Simulation summary

| Formula | Space group | Theory | Remark | Alloy formation enthalpy from the R3c parent compounds BiAlO3 and BiMnO3 [meV/atom] |
|---|---|---|---|---|
| Bi2MnAlO6 | R3 | AM05 | doubtful: it includes the strain energy of another functional's geometry | 46.72 |